Computed values

PdAu$_7$ (Fm$\bar{3}$m, no. 225); HSEsol; density of states within about 0.4 eV of the Fermi level 0.209 states/eV per atom
Nb$_2$MoRu (Fm$\bar{3}$m, no. 225), neutral $\mathrm{V_{Ru}}$, 32-atom supercell; r²SCAN; density of states within about 0.4 eV of the Fermi level 0.427 states/eV per atom